{"formula": "SrCaTi2O6", "sg": "Cmmm, no. 65", "xc": "r2SCAN", "formation energy per atom [eV atom⁻¹]": -3.43}
{"formula": "Bi2S3", "case": "sheet", "xc": "HSE06@PBE", "CBM depth below vacuum [eV]": 4.19}
{"formula": "InGaNSb", "sg": "Pmm2, no. 25", "xc": "RPBE", "density of electronic states g(E) within roughly 0.2 eV on either side of the Fermi level [states/eV per atom]": 0.284, "average vF [10⁵ m/s]": 7.535}
{"formula": "WAsBr", "case": "ultrathin sheet, both in-plane lattice constants changed by +1%", "xc": "rev-vdW-DF2", "lowest ω_opt(Γ) (< 0 if imaginary) [cm⁻¹]": 133.4}
{"formula": "ordered NiGe0.5Si0.5", "sg": "P21/m, no. 11", "case": "[100] axis strained uniaxially by -1.2%", "xc": "PBEsol", "computed band gap [eV]": 0.00}
{"formula": "ScInN2", "sg": "P4/mmm", "xc": "HSE06", "computed Eg (direct) [eV]": 2.091}
{"formula": "Cd3Zn3STe5", "sg": "Cm, no. 8", "case": "-0.5% isotropic strain within the (001) plane", "xc": "LDA", "mh* (harmonic average over directions) [m_0]": 0.192, "E_strained − E_unstrained [meV/atom]": 0.417, "half-trace of the in-plane stress tensor (compression negative) [GPa]": -0.472}
{"formula": "Cd2ZnO3", "sg": "Immm, no. 71", "xc": "MACE-MPA-0 (machine-learned potential)", "bulk elastic modulus [GPa]": 136}
{"formula": "Sr2MnGa3As4", "sg": "P2/m, no. 10", "xc": "PBE", "maximum atom-resolved spin moment [Bohr magnetons]": 3.690}
{"formula": "CuAl5", "sg": "P-3m1, no. 164", "xc": "PBE", "density of electronic states g(E) within roughly 0.4 eV on either side of the Fermi level [states/eV per atom]": 0.370}
{"formula": "SrCaTiSnO6", "sg": "P4mm", "xc": "rigid-ion Morse (force field)", "V/N [Å3/atom]": 12.5}
{"formula": "Cu2Cd3Sn3O8", "sg": "P4mm, no. 99", "xc": "PBE+D3(BJ)", "formation energy per atom [eV atom⁻¹]": -0.85}